Calculated properties

r2SCAN run on HoAsO4 (I41/amd), at a temperature of 300 K finished: 50% quantile of the κ_L-weighted phonon frequency distribution = 65 1/cm, 90% quantile of the κ_L-weighted phonon frequency distribution = 159 1/cm
r2SCAN run on MoN2 (P63/mmc), at a temperature of 300 K finished: 50% quantile of the κ_L-weighted phonon frequency distribution = 143 1/cm, 90% quantile of the κ_L-weighted phonon frequency distribution = 263 1/cm
r2SCAN+rVV10 run on Ba2CaIn2As4 (C2/m), at a temperature of 300 K finished: 50% quantile of the κ_L-weighted phonon frequency distribution = 36 1/cm, 90% quantile of the κ_L-weighted phonon frequency distribution = 93 1/cm
r2SCAN run on CuAlTeS (Cc), at 300 K finished: 50% quantile of the κ_L-weighted phonon frequency distribution = 35 1/cm, 90% quantile of the κ_L-weighted phonon frequency distribution = 58 1/cm
r2SCAN+rVV10 run on In2TeSe4 (I4/m), at 300 K finished: 50% quantile of the κ_L-weighted phonon frequency distribution = 32 1/cm, 90% quantile of the κ_L-weighted phonon frequency distribution = 78 1/cm
r2SCAN+U run on CsNiPdF5 (Imma), at 300 K finished: 50% quantile of the κ_L-weighted phonon frequency distribution = 112 1/cm, 90% quantile of the κ_L-weighted phonon frequency distribution = 335 1/cm
r2SCAN+rVV10 run on Ca3BiTe (Cmce), at a temperature of 600 K finished: 50% quantile of the κ_L-weighted phonon frequency distribution = 29 1/cm, 90% quantile of the κ_L-weighted phonon frequency distribution = 96 1/cm
r2SCAN+rVV10 run on BiSeI (Pnma), at a temperature of 300 K finished: 50% quantile of the κ_L-weighted phonon frequency distribution = 30 1/cm, 90% quantile of the κ_L-weighted phonon frequency distribution = 81 1/cm
r2SCAN run on benitoite-type BaTiSi3O9, at a temperature of 600 K finished: 50% quantile of the κ_L-weighted phonon frequency distribution = 86 1/cm, 90% quantile of the κ_L-weighted phonon frequency distribution = 397 1/cm
r2SCAN+U run on NaCrF4 (P21/c), at 300 K finished: 50% quantile of the κ_L-weighted phonon frequency distribution = 60 1/cm, 90% quantile of the κ_L-weighted phonon frequency distribution = 388 1/cm
r2SCAN run on Cu2Cr3HfS8 (Pmna), at 300 K finished: 50% quantile of the κ_L-weighted phonon frequency distribution = 37 1/cm, 90% quantile of the κ_L-weighted phonon frequency distribution = 94 1/cm
r2SCAN run on SrMg2Al2N4 (Cm), at a temperature of 300 K finished: 50% quantile of the κ_L-weighted phonon frequency distribution = 88 1/cm, 90% quantile of the κ_L-weighted phonon frequency distribution = 356 1/cm